Calculated properties

gaseous P4⁻, doublet, anion of: tetraphosphorus; ωB97X-D3(BJ); lowest Hirshfeld (stockholder) charge at any one phosphorus centre: -0.32 e; maximum P partial atomic charge (Hirshfeld): -0.18 e; least positive Hirshfeld spin population of any phosphorus atom: 0.03; highest phosphorus atomic spin population (Hirshfeld): 0.47